## a-Al2O3 with an OH site density of 7.2 sites/nm², isopropoxodimethylaluminium adsorbed on a full inhibitor layer of (dimethylamino)trimethylsilane (bound by SiMe3(NMe2) + H* → SiC3H9* + C2H7N; 2.7 per nm²), 1.11 nm² cell, gas at 10 Pa
transition-state theory on ωB97M-V//r2SCAN+rVV10 results
remark: not checked against measurements; one patch of a glass that a learned potential made; the slab has a lower form; with estimated vibrations
log10(equilibrium coverage) of the molecularly adsorbed species at 250 °C, as a fraction of sites and with reactions neglected: -5.5

## clean Cu(111) surface, (cyclopentadienyl)tris(dimethylamido)hafnium adsorbed on a full inhibitor layer of trichloro(propyl)silane (bound by Si(nPr)Cl3 → SiC3H7Cl2* + Cl*; 2.0 per nm²), 1.48 nm² cell, gas at 10 Pa
transition-state theory on r2SCAN+rVV10 results
remark: not checked against measurements; with estimated vibrations
log10(equilibrium coverage) of the molecularly adsorbed species at 250 °C, as a fraction of sites and with reactions neglected: -7.9

## amorphous SiO2 with 4.1 OH per nm², tricarbonyl(trimethylenemethane)ruthenium adsorbed on a full inhibitor layer of methanesulfonic acid (bound by MeSO3H + OH* → CH3SO3* + H2O; 3.4 per nm²), less one molecule per cell,, 1.45 nm² cell, gas at 10 Pa
transition-state theory on r2SCAN+rVV10 results
remark: not checked against measurements; one patch of a glass that a learned potential made; the slab has a lower form; with estimated vibrations
log10(equilibrium coverage) of the molecularly adsorbed species at 250 °C, as a fraction of sites and with reactions neglected: -6.4

## clean W(110) surface, MoF6 adsorbed on a full inhibitor layer of aniline (bound by aniline → C6H6N* + ½ H2; 2.0 per nm²), 1.48 nm² cell, gas at 10 Pa
transition-state theory on r2SCAN+rVV10 results
remark: not checked against measurements; with estimated vibrations
log10(equilibrium coverage) of the molecularly adsorbed species at 400 °C, as a fraction of sites and with reactions neglected: 0.0

## bare Mo(110), Mo(CO)6 adsorbed on a full inhibitor layer of methanethiol (bound by MeSH → CH3S* + ½ H2; 7.8 per nm²), less one molecule per cell,, 1.54 nm² cell, gas at 10 Pa
transition-state theory on r2SCAN+rVV10 results
remark: not checked against measurements; with estimated vibrations
log10(equilibrium coverage) of the molecularly adsorbed species at 250 °C, as a fraction of sites and with reactions neglected: -8.7

## bare TiN(100), 1,3-diisopropylimidazol-2-ylidene adsorbed, 1.16 nm² cell, gas at 10 Pa
transition-state theory on rev-vdW-DF2//r2SCAN+rVV10 results
remark: not checked against measurements; crowded by its periodic images
log10(equilibrium coverage) of the molecularly adsorbed species at 250 °C, as a fraction of sites and with reactions neglected: -0.1

## clean Ru(0001) surface, bis(ethylcyclopentadienyl)ruthenium adsorbed on a full inhibitor layer of acetylacetone (enol) (bound by Hacac → C5H7O2* + ½ H2; 2.5 per nm²), 1.57 nm² cell, gas at 10 Pa
transition-state theory on optB88-vdW//r2SCAN+rVV10 results
remark: not checked against measurements; with estimated vibrations
log10(equilibrium coverage) of the molecularly adsorbed species at 250 °C, as a fraction of sites and with reactions neglected: -4.0

## a-InGaZnO4 with an OH site density of 6.9 sites/nm², tricarbonyl(trimethylenemethane)ruthenium adsorbed on a full inhibitor layer of (dimethylamino)trimethylsilane (bound by SiMe3(NMe2) + H* → SiC3H9* + C2H7N; 3.4 per nm²), 1.16 nm² cell, gas at 10 Pa
transition-state theory on HSE06-D3(BJ)//r2SCAN+rVV10 results
remark: not checked against measurements; one patch of a glass that a learned potential made; the slab has a lower form; with estimated vibrations
log10(equilibrium coverage) of the molecularly adsorbed species at 250 °C, as a fraction of sites and with reactions neglected: -10.1

## NH2/NH3-terminated AlN(0001), with NH2 on 3/4 and NH3 on 1/4 of the topmost Al atoms, butanal adsorbed, 1.00 nm² cell, gas at 10 Pa
transition-state theory on HSE06-D3(BJ)//r2SCAN+rVV10 results
remark: not checked against measurements; a lower, reacted state exists; the polar slab has an unscreened field
log10(equilibrium coverage) of the molecularly adsorbed species at 250 °C, as a fraction of sites and with reactions neglected: -8.6

## a-Si3N4 surface bearing 4.3 NH2 groups and 4.3 NH groups per nm², MoO2Cl2 adsorbed on a full inhibitor layer of benzenethiol (bound by PhSH + NH2* → C6H5S* + NH3; 3.4 per nm²), less one molecule per cell,, 1.16 nm² cell, gas at 10 Pa
transition-state theory on rev-vdW-DF2//r2SCAN+rVV10 results
remark: not checked against measurements; one patch of a glass that a learned potential made; the slab has a lower form; with estimated vibrations
log10(equilibrium coverage) of the molecularly adsorbed species at 400 °C, as a fraction of sites and with reactions neglected: -6.4

## amorphous TiO2 with 4.1 OH per nm², bis(ethylcyclopentadienyl)ruthenium adsorbed on a full inhibitor layer of 3-hexyne (bound by hexyne + H* → C6H11*; 2.7 per nm²), less one molecule per cell,, 1.46 nm² cell, gas at 10 Pa
transition-state theory on rev-vdW-DF2//r2SCAN+rVV10 results
remark: not checked against measurements; one patch of a glass that a learned potential made; with estimated vibrations
log10(equilibrium coverage) of the molecularly adsorbed species at 250 °C, as a fraction of sites and with reactions neglected: -6.0

## a-HfO2 with an OH site density of 6.7 sites/nm², H2O adsorbed on a full inhibitor layer of methanesulfonic acid (bound by MeSO3H + OH* → CH3SO3* + H2O; 4.2 per nm²), 1.19 nm² cell, gas at 10 Pa
transition-state theory on optB88-vdW//r2SCAN+rVV10 results
remark: r2SCAN+rVV10 missed its lab check on layers' densities and losses; one patch of a glass that a learned potential made
log10(equilibrium coverage) of the molecularly adsorbed species at 250 °C, as a fraction of sites and with reactions neglected: -4.3

## Cl-capped silicon (100)-(2×1) surface, one Cl on each atom of the dimers, methylsilane adsorbed, 1.18 nm² cell, gas at 10 Pa
transition-state theory on optB88-vdW//r2SCAN+rVV10 results
remark: not checked against measurements
log10(equilibrium coverage) of the molecularly adsorbed species at 250 °C, as a fraction of sites and with reactions neglected: -8.4